Calculated properties

formula	system	functional	remark	result
clean (100) surface of copper	C atom (in C2H5; bonded to 3 H and C) of the adsorbed product of the step ZnEt2 → ZnEt* + Et*, areal coverage of 0.99 per square nanometer	r²SCAN+rVV10	the product may have lower forms	bond length C-H 1.10 Å; bond length C-C 1.52 Å; height above the adsorbate-free surface's top heavy atom 2.6 Å
Ir(111) surface with a 1/4 ML (2×2) oxygen overlayer in fcc hollow sites	C atom (bonded to H and C, and to O of the surface) of intact adsorbed C2H2, areal coverage of 0.98 per square nanometer	r²SCAN+rVV10	a bond of the surface opens	bond length C-H 1.10 Å; bond length C-C 1.42 Å; bond length C-O (to the surface) 1.26 Å; height above the adsorbate-free surface's top heavy atom 1.3 Å
hydroxylated hexagonal La2O3(0001), with 10.0 OH per nm²	C atom (bonded to H and 2 C; one of 3 alike) of intact adsorbed pyridine, coverage 0.83 per nm²	r²SCAN+rVV10	one of several forms of this termination; the surface is metastable, as it has a lower form	bond length C-H 1.08 Å; bond length C-C 1.39 Å; height above the adsorbate-free surface's top heavy atom 3.0 Å
bare (111) slab of bixbyite-phase In2O3	C atom (in CHO2; bonded to H and 2 O) of reacted HCOOH (split into CHO2 (on In) and H (on O)), areal coverage of 0.56 per square nanometer	r²SCAN+rVV10	other products may be lower	bond length C-H 1.10 Å; shortest bond length C-O 1.25 Å; longest bond length C-O 1.26 Å; height above the adsorbate-free surface's top heavy atom 1.4 Å